Formula & Symmetry & Case & Functional & Remark & Result \\
\hline
InGaZnO$_{4}$:Te (R3m, 11.1% substitution on the In site, [Te] = 1.4×10²¹ cm⁻³) & - & Ga and Zn ordered into separate layers, periodic C$_{1h}$ impurity centers in the neutral charge state, lattice vectors from r2SCAN before doping, SOC off & HSE06 on r2SCAN geometries & not checked against measurements; another form is close in energy, and other methods may prefer it & shift of the valence band edge on doping (aligned at the host's cores) 0.018 eV; spectral weight kept by the valence band edge 99 %; share of the valence band edge on Te 0.0 %; shift of the conduction band edge on doping (aligned at the host's cores) 0.153 eV; spectral weight kept by the conduction band edge 77 %; share of the conduction band edge on Te 7.1 % \\
α-Al$_{2}$O$_{3}$ & #167 & F atom occupying an O lattice site complexed with a vacant O site (F$_\text{O}$–Va$_\text{O}$), total spin moment of 0 μB in the +1 charge state and 1 μB in the 0 charge state, with a metastable structure in the +1 charge state & r2SCAN & from an extrapolated curve; such values missed their lab check & relaxation energy (charge 0, from the geometry of charge +1) 1.74 eV; Huang Rhys factor (charge 0, from the geometry of charge +1) 36 \\
1T-HfS$_{2}$ & - & Li atom occupying a Hf lattice site (Li$_\text{Hf}$) & r2SCAN+rVV10 & - & distance from the Li atom to its nearest neighbour, S (charge +1) 2.31 Å; displacement of the Li atom from the lattice site (charge +1) 0.53 Å; distance from the Li atom to its nearest neighbour, S (charge -1) 2.37 Å; displacement of the Li atom from the lattice site (charge -1) 0.46 Å; distance from the Li atom to its nearest neighbour, S (charge -3) 2.60 Å; displacement of the Li atom from the lattice site (charge -3) 0.02 Å \\
Ga-Zn-O in the amorphous phase (Ga:Zn at. ratio 1:5) & - & O atom (bonded to 1 Ga and 2 Zn at 1.85 to 1.93 Å), melt-quench model no. 6, without defects & LAK on r2SCAN geometries & such values missed their lab check; a learned potential made the glass & quadrupole coupling C_Q of ¹⁷O 3.13 MHz \\
reaction Ni(iPr-dad)2* → Ni(iPr-dad)* + iPr-dad* on Ni/Si-terminated NiSi(111) precovered with 3.9 Cl per nm² & - & 1.54 nm² cell, iPr-dad: 1,4-diisopropyl-1,4-diazabutadiene & optB88-vdW//rev-vdW-DF2 & the same calculation in rev-vdW-DF2 missed its lab check on clean surfaces' barriers; includes a transfer of charge that depends on the cell, and is probably overstated; the search may have missed a lower arrangement of the layer & activation barrier from the adsorbed reactant 1.68 eV \\
α-In$_{2}$Se$_{3}$-type Ga$_{2}$Se$_{2}$Te monolayer ordered Se-Ga-Se-Ga-Te upward & - & the polar form is the one with its fourfold metal below, lowest form kept from a search in a 2×2 cell, on the polar form's lattice, space group Cm & r2SCAN+rVV10 & not checked against measurements; the gap closes away from the polar form, so it's sensitive to the k-mesh; only roughly relaxed, and may have returned to the polar or another known form & energy relative to the polar form -90.00 meV per 5-atom cell \\
C at the Σ19 (116)[1-10] symmetric tilt grain boundary in bcc W & - & one solute atom per 0.62 nm² & RPBE & the same calculation in r2SCAN missed its lab check & segregation energy from an interstitial site in bulk W (negative if bound) (most stable site) -2.54 eV \\
Si-Ge bond oxidation by H$_{2}$O$_{2}$ + NH$_{3}$ in water (SiGe, cluster model Si(GeH$_{3}$)$_{3}$-GeH$_{3}$) & - & 3 more explicit waters, c(etchant) = 1 mol/L, etchant preassembled, oxidation in multiple steps & LC-ωPBE-D3(BJ)/SMD//B3LYP-D4 & this method missed its lab check; the change with temperature is unreliable; ωB97M-V's barriers for Ge and SiGe are far above those from measured etch rates & log10 of the Eyring rate per bond in s⁻¹ (80 °C, 1 mol/L of preassociated etchant) -7.2 \\
(111) face of silicon with all top-layer atoms singly terminated by CH$_{3}$ & - & etch step (*Si)3Si(CH3) + HCl(g) → (*Si)3SiCl + CH4(g) (HCl replacing CH3), 1.15 nm² slab model & transition-state theory on RPBE//r2SCAN+rVV10 & r2SCAN+rVV10 missed its lab check on barriers; a lower path may exist & log10 of the rate of crossing the barrier in s⁻¹ (from the gas at 1 Torr, per free site, 25 °C) -45.3; log10 of the rate of crossing the barrier in s⁻¹ (from the gas at 1 Torr, per free site, 250 °C) -24.2; log10 of the rate of crossing the barrier in s⁻¹ (from the gas at 1 Torr, per free site, 600 °C) -13.0 \\
HfO$_{2}$/SiO$_{2}$ on Si$_{0.75}$Ge$_{0.25}$(001) pseudomorphically strained to Si & - & Si atom (bonded to 1 H at 1.49 Å, 2 Si at 2.35 to 2.36 Å and 1 Ge at 2.40 Å; bonded to the added H; 1.5 Å into the Si0.75Ge0.25 from the Si0.75Ge0.25/SiO2 interface at the channel's upper face) at a Si vacancy with added H (charge 0; spin moment 1 μB; 2.7 Å into the Si0.75Ge0.25 from the Si0.75Ge0.25/SiO2 interface at the channel's upper face) in a stack & HSE06 ΔSCF & atoms' shifts narrowly missed their lab check; one small model of the interface; the alloy is an ordered stand-in; the mean of any spin-split line; the frozen core made Si's shifts 12% too large in test molecules & core-level Si 2p binding-energy shift (relative to the mean line inside the Si0.75Ge0.25 without the defect) -0.10 eV \\
reactant-complex minimum on the gas-phase potential energy surface for the protolysis ZrCl$_{4}$ + CH$_{3}$CH(CH$_{3}$)OH → Zr(CH$_{3}$CH(CH$_{3}$)O)Cl$_{3}$ + HCl & - & 2S+1 = 1 & r2SCAN-D4//ωB97X-D3(BJ) & not checked against measurements & enthalpy at 298 K relative to the separated reactants -82.9 kJ/mol \\
the reaction ZrF4* + H* → ZrF3* + HF* on Si-terminated ZrSi2(021) (axes c < a < b) & - & - & harmonic transition-state theory on r2SCAN+rVV10//rev-vdW-DF2 & the same calculation in rev-vdW-DF2 missed its lab check on barriers; the path's real top is probably higher; only an estimate, as no saddle converged & log10 of the forward rate constant in s⁻¹ (200 °C, per site at unit coverages) -8.6; log10 of the forward rate constant in s⁻¹ (300 °C, per site at unit coverages) -4.5; log10 of the forward rate constant in s⁻¹ (400 °C, per site at unit coverages) -1.6; log10 of the backward rate constant in s⁻¹ (300 °C, per site at unit coverages) 8.4 \\